DFT results

formula & symmetry & functional & result \\
\hline
Ca3Cu2O4Br2 & I4/mmm & r2SCAN+D3(BJ)-ATM & enthalpy of formation -2.19 eV per atom \\
monoclinic ordered Sr0.5Ca1.5Si0.25Ge0.75 & Pm, monoclinic & HSE06 & mass density 3.102 g/cc; mean distance to the closest neighbouring atom 3.073 Å; a-axis lattice constant 7.934 Å; lattice parameter b 4.902 Å; c-axis length 9.107 Å; β (conventional cell) 89.99 degrees \\